Computed values

compound, space group, case, method, remark, apparent carrier concentration from the magnitude of the mean Hall coefficient at 295 K [×10²² cm⁻³], Hall mobility per nanometre of carrier mean free path (T = 295 K) [cm2/V·s]
SnCuCa, Imm2, "r2SCAN structure, axes a < c < b", LAK + Boltzmann transport with a constant mean free path, the same calculation in r2SCAN missed its lab check; so anisotropic that a polycrystal's value can lie far from the mean, 1.34, 1.74